First-principles data

| Compound | Space group | Case | Method | Remark | Result | measured |
|---|---|---|---|---|---|---|
| Bi$_{4}$Sb$_{4}$TeSe$_{11}$ | Pm, #6 | - | PBEsol+D3 | doubtful: it includes the strain energy of another functional's geometry | energy of mixing from BiSbTe3 and BiSbSe3 in the C2/m structure -2.340 meV/atom | - |
| (11$\bar{2}$0)-oriented ZnSiN$_{2}$ surface | R3m, #160 | 9.2-Å-thick slab | optB88-vdW | - | electron affinity 4.18 eV | - |
| SnSi$_{3}$Ge$_{2}$C$_{2}$ | Cm, #8 | - | r²SCAN | - | density of states within about 0.4 eV of the Fermi level 0.130 states/eV per atom | - |
| B27-TiB | - | - | GGA-PBE | - | calculated band gap 0.00 eV | band gap 0 eV (a metal, no gap) |
| TiNbGe$_{2}$Si$_{2}$ | C2, #5 | - | GGA-PBEsol | - | volume 14.9 Å³/atom | - |
| (100)-oriented HfNbNO$_{3}$ surface | P2$_{1}$, #4 | 14.9-Å-thick slab | PBE0@PBE | - | electron affinity 3.43 eV | - |
| (0001)-oriented β-Ge$_{3}$N$_{4}$ surface | - | 7.8-Å-thick slab | LDA | - | ionization potential 6.18 eV | - |
| AgSe | F-43m | neutral Ag vacancy, 32-atom cell | r²SCAN | - | density of states within about 0.4 eV of the Fermi level 0.809 states/eV per atom | - |
| (11$\bar{2}$0)-oriented In$_{3}$PAsSb surface | P3m1, #156 | 4.4-Å-thick slab | MACE-MPA-0 (machine-learned potential) | - | surface energy 0.36 J/m2 | - |
| Si8GeC5Sn2 | P3m1 | - | GFN1-xTB (tight binding) | - | volume 14.7 Å³/atom | - |
| LiCl (lithium chloride) | Immm, #71 | O at the Cl position, 1-in-16 doping, with +1.6% equibiaxial strain parallel to (110) | PBE0@PBE | - | calculated widest gap near the Fermi level 4.672 eV; calculated gap between filled and empty levels 3.527 eV; net spin moment of the cell 1 μB; largest spin moment on one atom 0.475 μB | undoped LiCl (rock-salt, Fm-3m): band gap 9.5 eV (approximate) |
| WMo3C4 | Imm2 | - | GGA-PBEsol | without LO-TO splitting | highest zone-center phonon 739 cm-1 | - |
| HfNb$_{3}$Ti$_{2}$C$_{6}$ (hafnium niobium titanium carbide) | C2/m, #12 | - | GGA-PBEsol | - | volume 10.9 Å³/atom | - |
| CdZnSSe | R3m | (11-20) surface, 8.2 Å film | Stillinger-Weber (force field) | - | surface energy 0.86 J/m2 | - |
| diamond-cubic Ge | Fd-3m | Si substituting for Ge, 1 in 32 | LDA | - | substitution energy 0.05 eV | - |
| In$_{4}$Ga$_{2}$TeSe$_{5}$ | - | 2D slab | GGA-PBEsol | - | electron affinity 4.35 eV | - |
| In2TeS | - | sheet | r2SCAN+D3(BJ) | doubtful | ionization potential 5.85 eV | - |
| NaLiPd$_{6}$ intermetallic | C2/m, #12 | Pt at the Pd position (next to 3 Li, 1 Na and 8 Pd), 8.33% Pt doping, +2% biaxial strain in the (001) plane ({101} in the parent tetragonal cell) | optB88-vdW | - | density of states within about 0.4 eV of the Fermi level 0.955 states/eV per atom | - |
| crednerite (CuMnO$_{2}$) | - | Cd at the Mn position, 1 of 9 replaced | LDA | not the ground state | density of states within about 0.4 eV of the Fermi level 0.372 states/eV per atom; spin polarisation near the Fermi level 29.92 %; net spin moment of the cell 30.73 μB; largest spin moment on one atom 3.635 μB | - |
| In5Al3P7As | Cm | - | GGA-PBEsol | - | formation energy -0.32 eV/atom | - |
| LiNiCdIn | F-43m | (110) surface, 4.5 Å film | PW91 | doubtful: it includes the strain energy of another functional's geometry | surface energy 0.94 J/m2 | - |
| Al$_{2}$PAs | R3m, #160 | - | PET-OMat-S (machine-learned potential) | - | formation energy -0.55 eV/atom | - |
| LiAgF$_{2}$ (lithium silver fluoride) | R$\bar{3}$m, #166 | (10$\bar{1}$0) slab, 4.3-Å-thick slab | GGA-PBEsol | - | ionization potential 4.88 eV | - |
| (010)-oriented Ti$_{2}$CN surface | Pmmn, #59 | 8.5-Å-thick slab | PET-OMAD-S (machine-learned potential) | - | surface energy 1.69 J/m2 | - |